{"formula": "tetragonal W7Nb", "sg": "P4/mmm", "xc": "DFT (r2SCAN)", "ρ [g cm⁻³]": 17.80, "energy relative to competing phases [meV/atom]": 1, "cohesion energy [eV per atom]": 7.82, "density of states at the Fermi level [per eV per atom]": 0.32}
{"formula": "monoclinic LaAs2", "sg": "P2_1/c", "experiment": "LaAs2 (high-temperature LaAs2 type (above 750 C), C2/c): density = 6.389 g/cm³ (B2/b setting, gamma = 135.16 deg, X-ray diffraction)", "xc": "r2SCAN+rVV10", "ρ [g cm⁻³]": 6.37, "energy relative to competing phases [meV/atom]": -30, "cohesion energy [eV per atom]": 4.70}